{"compound": "strontium rhodium phosphide (Sr2Rh2P)", "space_group": "C2/c", "method": "r²SCAN", "bare Drude plasma energy [eV]": 1.67, "minimum unscreened plasma energy over polarizations [eV]": 0.96, "energy of the lowest-lying plasmon [eV]": 11.46, "opaque-surface solar absorptance α_sol [%]": 49, "fraction of daylight transmitted by a 10-nm-thick film [%]": 30, "width of the hyperbolic frequency range [eV]": 0.00}